First-principles data

[transition-state theory on RPBE//r2SCAN+rVV10] amorphous SiO2 surface bearing 1.4 free OH groups per square nanometer, etch step (*O)2SiF2 + HF(g) + HF(g) → (*O)SiF3 + *OH + HF(g) (HF breaking the Si-O back bond, with a second HF as the proton's relay; once the site has reacted with 1 HF), site: Si, initial bonds: F 1.58 Å, F 1.58 Å, O 1.59 Å, O 1.61 Å, bond broken: 1.59 Å, cell area: 1.45 nm² (remark: r2SCAN+rVV10 missed its lab check on barriers; one patch of a glass that a learned potential made; one site of one small amorphous model; other bonds change too; the surface is metastable, as it has a lower form): log₁₀ of the surface reaction rate constant k (s⁻¹) from the adsorbed state at 25 °C = -11.8, log₁₀ of the surface reaction rate constant k (s⁻¹) from the adsorbed state at 250 °C = -2.1
[rev-vdW-DF2//r2SCAN+rVV10] (001)-oriented silicon strained −1.5% in plane, with its 2×1 surface capped by hydrogen, neutral In atom on Si's site, cell area 2.29 nm² (remark: r2SCAN+rVV10 missed its lab check): segregation energy from the ninth atomic layer to the top atomic layer (negative if favourable) = -0.47 eV, ΔE_seg, 9th-to-2nd-layer, negative = favorable = -0.23 eV, ΔE_seg, 9th-to-3rd-layer inter-row site, negative = favorable = -0.39 eV, E_seg (9th → 3rd atomic layer, beneath a dimer row), negative when favorable = 0.08 eV, E_seg from layer 9 to layer 4 between dimer rows, negative if favourable = -0.25 eV, energy to move the atom from the ninth to the fourth atomic layer below a dimer row, negative if favourable = 0.23 eV
[r2SCAN+rVV10] OH-terminated amorphous InGaZnO4 (6.9 OH nm⁻²), band of the bend of OH bonded to Ga and In (the 2nd highest in wavenumber of 4 such; one mode per cell) at the reacting site after the step O-H* + WF6 → O-WF5* + HF, 1.2 nm² surface cell (remark: such values missed their lab check in r2SCAN+rVV10; one small patch, and a learned potential made the glass; the product may have lower forms): harmonic vibrational frequency = 1032 1/cm, harmonic wavenumber with deuterium substituted for hydrogen = 771 1/cm
[RPBE//rev-vdW-DF2] adsorbed Ni(CH3)Cl + adsorbed H → adsorbed NiCl + adsorbed CH4 on Al-terminated Ni2Al3(10-11) (remark: the saddle is only one stage's, and another may be higher; DFT didn't follow the whole path): activation barrier from reactants adsorbed at infinite separation = 1.12 eV
[r2SCAN+rVV10] rock salt Zn0.67Mg0.33O with Se on 2.08% of the anion sites, no applied stress, one SQS realization with cell contents Zn32Mg16O47Se (remark: not checked against measurements): unit-cell parameter a = 4.264 Å
[HSE06 on r2SCAN geometries] a-InGaO (In:Ga = 1:2), O atom (bonded to 4 Ga; 3.39 Å from the defect) at an O vacancy (charge 0; the missing O was bonded to 2 In and 1 Ga; nearest metals Ga at 1.6 Å, In at 1.7 Å, In at 2.7 Å, In at 2.9 Å and Ga at 3.4 Å) (remark: such values missed their lab check; a learned potential made the glass): ¹⁷O NMR quadrupolar coupling parameter C_Q = 2.30 MHz
[r2SCAN+rVV10] Si(100)-(2×1), with one OH and one H on each dimer, and every OH on the same side of the row, C atom (in a molecule with no bond to the surface; bonded to H and 2 N) of intact adsorbed imidazole, coverage 0.85 per nm² (remark: the surface is metastable, as it has a lower form): r(C-H) = 1.08 Å, smallest bond length d(C–N) = 1.32 Å, longest C–N bond = 1.35 Å, height h above the top non-H atom of the adsorbate-free slab = 1.1 Å
[HSE06] o-HfO2 (Pca21, orthorhombic), complex of a F substitutional on O and a Sc substitutional on Hf, charge -1, spin 1/2, on the O site with 3 Hf at a mean 2.10 Å, about C1 symmetry, nucleus: O with 4 Hf at 2.11 to 2.25 Å, 2.25 Å from the atom with the most spin (remark: this charge is never the stable one; the electron may be partly the host's own): isotropic hyperfine interaction with the oxygen-17 nucleus = -14.5 MHz, anisotropic ¹⁷O hyperfine coupling constant b (A∥ = a + 2b) = -6.85 MHz, ¹⁷O quadrupole coupling constant = 1.13 MHz, asymmetry parameter η = 0.84, net unpaired spin inside the atomic Voronoi polyhedron = 0.093 electrons, s-orbital spin population in the atom's PAW sphere = 0.002 electrons
[r2SCAN+rVV10] single adsorbed tantalum atom on (110)-oriented copper strained 3% in biaxial tension: nearest-neighbor Cu distance at the saddle point of the minimum-barrier hop = 2.43 Å, perpendicular height at the transition state for the most favourable hop, referenced to the clean surface's highest atom = 0.95 Å, Bader charge at the transition state for the most favourable hop = 0.79 e, magnitude of the Hirshfeld atomic spin population N↑ − N↓ of the adatom at the easiest hop's saddle point = 1.03 μ_B
[ωB97M-V/SMD//B3LYP-D4] Si–Si bond cleavage in the silicon cluster model SiH(SiH3)(OH)-SiH3 by OH⁻ in the presence of N(CH3)4⁺ in aqueous solution, 3 extra explicit H2O, [preassociated etchant] = 1 M, associative mechanism (remark: this method missed its lab check): electronic energy change on forming the reactant complex from the isolated reactants = -85.0 kJ/mol, relative electronic energy of TS1 (Si–O formation and H transfer, separated reactants set to zero) = -24.9 kJ/mol, relative electronic energy of the first intermediate (adduct, separated reactants = 0) = -60.6 kJ/mol, relative electronic energy of TS2 (Si–Si scission, separated reactants = 0) = -67.3 kJ/mol, electronic energy change from the isolated reactants to the second intermediate (bond cleaved, center bearing a new group) = -75.9 kJ/mol, ΔE(TS3, H transfer) relative to isolated reactants = -63.1 kJ/mol
[LDA on r2SCAN+rVV10 geometries] MFM capacitor at V = 0 (film: Pca21 HfO2 (001), both electrodes: TiN (111) with Ti termination), 8 cation planes thick, rock-salt TiN strained to fit the film, abrupt single-domain model, polarization counted from cubic fluorite, with 1/2 O added for each outermost cation at its top interface, at the bottom electrode (remark: the same calculation in r2SCAN+rVV10 missed its lab check; includes any change in the interface's bonding): change in electron Schottky barrier height on polarization reversal (P away from minus toward the electrode) = -0.25 eV
[r2SCAN+rVV10 with HSE06 band edges] rhombohedral Bi2Te3 (R-3m, rhombohedral), W interstitial (remark: a lower state may be missing; spin-orbit coupling matters here, and is left out; less sure for a partly filled d or f shell; this method missed its lab check): (+3/+2) triple donor level above the valence band = 0.69 eV, (+3/+2) triple donor level below the conduction band = 0.15 eV, (+2/0) transition level above the valence band = 0.71 eV, (+2/0) transition level below the conduction band = 0.13 eV